Computed values

Task: estimate the r2SCAN meta-GGA result for Ga1 Ir1 Mg1 Ti1 in F4̄3m, No. 216 (ε_[111] = -1%, uniaxial).
Answer: strain energy 1.488 meV per atom and uniaxial stress (+ tensile, − compressive) -3.008 GPa

Task: estimate the r2SCAN meta-GGA result for Mg3BN3 in P63/mmc (-2% biaxial strain in the (0001) plane).
Answer: strain energy 7.929 meV per atom and mean in-plane normal stress in the tension-positive convention -5.144 GPa

Q: What does rigid-ion Morse (force field) give for CaIrO3-type MgGeO₃ (+0.5% equibiaxial strain in (100))?
A: The strain energy is 0.589 meV per atom and the mean in-plane normal stress in the tension-positive convention is 2.003 GPa.

Q: What does r2SCAN meta-GGA give for Al1 As4 Ga5 P2 in R3, No. 146 (under uniaxial strain of +3.6% in the [11̄00] direction, other dimensions fixed)?
A: The strain energy is 12.40 meV per atom and the uniaxial stress (+ tensile, − compressive) is 4.860 GPa.

Task: estimate the r2SCAN+rVV10 result for SbSeCl in C2/m (+3% biaxial strain in the (100) plane, other dimensions held).
Answer: strain energy 8.379 meV per atom and mean in-plane normal stress in the tension-positive convention 1.508 GPa

Task: estimate the PET-OMat-S+D3(BJ) (machine-learned potential) result for Al1 Ga2 Te3 in C2/m, No. 12 (ε_[010] = -1.2%, uniaxial).
Answer: strain energy 0.887 meV per atom and uniaxial stress (+ tensile, − compressive) -0.785 GPa

Task: estimate the DFT (PBEsol) result for Pb3CdS2Se2 in R3m (-3% uniaxial strain along [11-20]).
Answer: strain energy 4.190 meV per atom and uniaxial stress (+ tensile, − compressive) -1.774 GPa

Task: estimate the SevenNet-0 (machine-learned potential) result for Al4 O7 Sr1 in C2/c, No. 15 (ε_[010] = +2%, uniaxial).
Answer: strain energy 2.621 meV per atom and uniaxial stress (+ tensile, − compressive) 3.132 GPa

Task: estimate the DFT (PBEsol) result for ordered In₀.₆Ga₀.₄P₀.₈Sb₀.₂ in Cm, No. 8 (+0.75% shear, axes [100] and [010]).
Answer: strain energy 0.119 meV per atom and shear stress 0.205 GPa

Q: What does CHGNet 0.3.0+D3(BJ) (machine-learned potential) give for Bi1 O4 Rb2 Sb1 in C2, No. 5 (ε_[100] = -1.5%, uniaxial)?
A: The strain energy is 0.383 meV per atom and the uniaxial stress (+ tensile, − compressive) is -0.415 GPa.

Q: What does rVV10 give for H1 Rh1 S2 in Pmn2₁, No. 31 (-2% equibiaxial strain in (010))?
A: The strain energy is 6.817 meV per atom and the mean in-plane normal stress in the tension-positive convention is -3.411 GPa.

Task: estimate the DFT-LDA result for C4 Hf1 Si1 Ti2 in P3m1, No. 156 (+1.6% equibiaxial strain in (0001)).
Answer: strain energy 4.238 meV per atom and mean in-plane normal stress in the tension-positive convention 3.472 GPa

Task: estimate the PET-OMAD-S (machine-learned potential) result for MoPt in Pmma (+3.6% shear strain between [010] and [001]).
Answer: strain energy 8.569 meV per atom and shear stress 5.088 GPa

Task: estimate the HSE06 hybrid DFT result for IrIn6 in P4/mmm (-2% biaxial strain in the (001) plane) (remark: doubtful).
Answer: strain energy 5.865 meV per atom

Q: What does r2SCAN+D3(BJ)-ATM give for brookite TiO2 in Pbca (+2.25% shear strain between [100] and [001])?
A: The strain energy is 1.870 meV per atom and the shear stress is 2.497 GPa.

Q: What does r2SCAN+rVV10 give for palmierite-type Ba₃Nb₂O₈ (-1% equibiaxial strain in (101̄0))?
A: The strain energy is 1.656 meV per atom and the mean in-plane normal stress in the tension-positive convention is -1.565 GPa.